{"compound": "Sc2Zr3N4", "space_group": "C2/m", "method": "r²SCAN with the coupling to phonons", "Sommerfeld coefficient γ in r2SCAN [mJ/(mol K²)]": 11.66}
{"compound": "Hf2Si", "space_group": "I4/mcm", "method": "r²SCAN with the coupling to phonons", "Sommerfeld coefficient γ in r2SCAN [mJ/(mol K²)]": 3.58}
{"compound": "Hf3TaAl2C2", "space_group": "P3m1", "method": "r²SCAN with the coupling to phonons", "Sommerfeld coefficient γ in r2SCAN [mJ/(mol K²)]": 8.70}
{"compound": "GaTi4N2", "space_group": "Cmcm", "method": "r²SCAN with the coupling to phonons", "Sommerfeld coefficient γ in r2SCAN [mJ/(mol K²)]": 9.75}
{"compound": "Pt5Nb", "space_group": "Cmmm", "method": "r²SCAN with the coupling to phonons", "Sommerfeld coefficient γ in r2SCAN [mJ/(mol K²)]": 12.87}
{"compound": "Mo2Si", "space_group": "P-31m", "method": "r²SCAN with the coupling to phonons", "Sommerfeld coefficient γ in r2SCAN [mJ/(mol K²)]": 3.36}
{"compound": "Bi2ZnZr6", "space_group": "P-62m", "method": "r²SCAN with the coupling to phonons", "Sommerfeld coefficient γ in r2SCAN [mJ/(mol K²)]": 11.50}
{"compound": "La4Pb2ICl2", "space_group": "P-3m1", "method": "r²SCAN with the coupling to phonons", "Sommerfeld coefficient γ in r2SCAN [mJ/(mol K²)]": 7.37}
{"compound": "TlEr", "space_group": "Cmcm", "method": "r²SCAN with the coupling to phonons", "Sommerfeld coefficient γ in r2SCAN [mJ/(mol K²)]": 4.74}
{"compound": "Zr4Zn2O", "space_group": "P4/mmm", "method": "r²SCAN with the coupling to phonons", "Sommerfeld coefficient γ in r2SCAN [mJ/(mol K²)]": 11.87}
{"compound": "CaSmGa2Al2", "space_group": "Imm2", "method": "r²SCAN with the coupling to phonons", "Sommerfeld coefficient γ in r2SCAN [mJ/(mol K²)]": 11.73}
{"compound": "Pt5Lu", "space_group": "Cmmm", "method": "r²SCAN with the coupling to phonons", "Sommerfeld coefficient γ in r2SCAN [mJ/(mol K²)]": 22.84}
{"compound": "Mo5W", "space_group": "Cmmm", "method": "r²SCAN with the coupling to phonons", "Sommerfeld coefficient γ in r2SCAN [mJ/(mol K²)]": 10.13}
{"compound": "AgPt5Ba12", "space_group": "C2/m", "method": "r²SCAN with the coupling to phonons", "Sommerfeld coefficient γ in r2SCAN [mJ/(mol K²)]": 26.51}
{"compound": "Ti6C5", "space_group": "C2/m", "method": "r²SCAN with the coupling to phonons", "Sommerfeld coefficient γ in r2SCAN [mJ/(mol K²)]": 8.67}
{"compound": "V2Ti2C3", "space_group": "C2/m", "method": "r²SCAN with the coupling to phonons", "Sommerfeld coefficient γ in r2SCAN [mJ/(mol K²)]": 8.18}